Calculations on B on Ge's site next to S on Ge's site in diamond-cubic Ge [Fd-3m] (at the measured lattice, charge +1, C3v symmetry) with DFT-PBEsol yield a mean distance from B to 3 Ge neighbours (for the defect's B, 64-site cell, one k-point) of 2.073 Å and a mean distance from S to 3 Ge neighbours (for the defect's S, 64-site cell, one k-point) of 2.426 Å.
Calculations on the loss of one H atom from adsorbed N2H4 to the Rh(111) surface, leaving NH2NH* and H*, at a fluorine precoverage of 11.9 atoms per nm² (slab area 1.01 × 10⁻¹⁴ cm² per cell) with rev-vdW-DF2 (remark: this method missed its lab check on clean surfaces' barriers; a lower path, on which other bonds change too, may exist; any barrier to entering the layer is left out) yield an energy of the transition state relative to the gas-phase reactant of -0.85 eV.
Calculations on substitutional Mg on the Zn site at the Zn-core 30° Shockley partial in ZnS [F-43m] (Burgers vector 1/6⟨112⟩, line along ⟨110⟩, glide plane (111), core structure: glide set, unreconstructed, one defect per 15.2 Å of line) with DFT-r2SCAN (remark: this method missed its lab check in Si) yield a binding energy to the dislocation (positive if they attract, charge 0) of 0.09 eV.
Calculations on interstitial oxygen near the interface between amorphous ZrO2 and the underlying amorphous Al2O3 (distance to interface 2 = 3.2 Å, in a-ZrO2, CN(O) = 2 at q = +2, CN(Zr) = 3 at q = -2) with DFT-HSE06 (remark: one site in one model; a metastable level; the defect moves or rebonds away from this site; its depth differs with its charge; this method missed its lab check) yield a transition level above valence band of amorphous ZrO2 (0/-1) of 2.02 eV, a transition level below conduction band of amorphous ZrO2 (0/-1) of 3.05 eV, a transition level above valence band of amorphous Al2O3 (0/-1) of 1.63 eV, a transition level below conduction band of amorphous Al2O3 (0/-1) of 3.81 eV, a transition level above valence band of amorphous ZrO2 (-1/-2) of 1.58 eV and a transition level below conduction band of amorphous ZrO2 (-1/-2) of 3.48 eV.